Simulation summary

| compound | space group | case | functional | remark | result | expt. |
|---|---|---|---|---|---|---|
| KH3Cu2S2O10 | C2/m | - | HLE16 | - | maximum spin magnetic moment on a single atom 0.527 μ_B | - |
| AsP3 | Pm | isolated sheet, 2L | r²SCAN | doubtful | EA 4.10 eV | - |
| SnGe4O9 | C2 | neutral Sn-on-Ge antisite (site 1 of 3), 28-atom cell, from the pure elements | SCAN+rVV10 | doubtful: it includes the strain energy of another functional's geometry | formation enthalpy 0.38 eV | - |
| Np2SO | P4/mmm | - | GGA-PBEsol | - | density ρ 12.83 g cm⁻³; mean nearest-neighbour (NN) spacing 2.563 Å; mean separation ⟨d⟩ between sulfur and its 6 closest neighbors 2.566 Å; mean separation ⟨d⟩ between oxygen and its 6 closest neighbors 2.566 Å | - |
| ordered In0.5Al0.5Se | P-1 | (010) slab, 15.1 Å thin film | GGA-PBEsol | - | EA 4.14 eV | - |
| manganese | R-3m | (10-11) slab, 10.6 Å thin film | GGA-PBEsol | doubtful | WF 4.80 eV | Mn (I-43m): work function 4.1 eV (photoelectric) |
| Mg2HgZn2Se5 | R3m | (11-20) surface, 8.3 Å film | HSE03 | - | calculated minimum vertical band gap 2.354 eV | - |
| Hf3TiN4 | P4/mmm | neutral Hf vacancy (site 2 of 2), 32-atom cell | r2SCAN+SOC | - | density of states N(E) averaged over approximately EF ± 0.4 eV 0.340 states/eV per atom | - |